DFT results

1. Y2Ti2GeSi (P4mm), V_Ti (q = 0), calculated in a cell of 24 atoms: LDA N(E) within ~0.4 eV of E_F 1.182 states/eV per atom